Cd3Hg2S5 (Imm2); r2SCAN; hole mass (harmonic mean over directions) 0.244 m_e
ScSbS₃ (C2/m); EV93; hole mass (harmonic mean over directions) 0.717 m_e
SnZrSSe₃ (Pm); LDA (remark: doubtful); hole mass (harmonic mean over directions) 0.374 m_e
GaIn₇Se₈ (Cm), 2D sheet, 1-layer-thick film; N12; hole mass (harmonic mean over directions) 3.975 m_e
CaRb₂Cl₂I₂ (I4/mmm); OFR2; hole mass (harmonic mean over directions) 1.434 m_e
TaScCa₂O₆ (Fm3̄m); LDA (VWN); hole mass (harmonic mean over directions) 1.260 m_e
GaInRb₂As₂O (Cm); mTASK (remark: doubtful); hole mass (harmonic mean over directions) 0.513 m_e
LuSbO4 (P4/nbm); WC; hole mass (harmonic mean over directions) 2.579 m_e